Simulation summary

Task: estimate the DFT-PBEsol result for neutral interstitial Ga in In2Ga5As5Sb2 (No. 8) (42-atom cell, from the pure elements) (remark: doubtful).
Answer: defect formation energy 1.65 eV